Calculated properties

ZnPtF6 (R-3) by r2SCAN-L => volume dependence of ¹⁹F nuclear shielding, Δσ/(ΔV/V) 0.78 ppm per %, maximum ¹⁹F shielding span 223 ppm
CsPbLaF₆ (No. 143) by r2SCAN-L => volume dependence of ¹⁹F nuclear shielding, Δσ/(ΔV/V) 0.68 ppm per %, maximum ¹⁹F shielding span 143 ppm